DFT results

Q: What does optB88-vdW give for the (11-20) surface of Ga2PSb (R-3m) (3.7 Å film)?
A: The WF is 5.06 eV.

Q: What does LDA give for TaWS4 (P-6m2)?
A: The mean density of states in a window of roughly ±0.4 eV centred on EF is 0.344 states/eV per atom.

Task: estimate the PBEsol result for CoAl5(001) surface (P2/m) (film thickness 13.0 Å).
Answer: mean density of states in a window of roughly ±0.2 eV centred on EF 0.538 states/eV per atom

Q: What does PBEsol give for iron palladium(10-10) surface (R-3m) (film thickness 3.9 Å)?
A: The mean nearest-neighbour distance is 2.464 angstrom, the slab thickness d between the centres of the outermost atoms is 2.865 angstrom and the minimum interatomic distance is 2.310 angstrom.

Task: estimate the PET-OMat-S (machine-learned potential) result for layered hexagonal aluminum nitride(0001) surface (P6_3/mmc) (film thickness 6.3 Å).
Answer: surface energy σ 0.76 J/m²

Q: What does revPBE give for the neutral Zr vacancy (VZr) in tetragonal zirconia (supercell of 24 atoms)?
A: The cell spin magnetic moment is 4 μB and the maximum site-projected spin moment is 0.635 μB.

Q: What does LDA give for columbite titanium dioxide(010) surface (film thickness 5.4 Å)?
A: The mean nearest-neighbour distance is 1.822 angstrom, the slab thickness d between the centres of the outermost atoms is 4.265 angstrom and the minimum interatomic distance is 1.796 angstrom.

Task: estimate the PBE result for SnPb5Ge6Si8 (Pm).
Answer: V/N 27.3 A^3/atom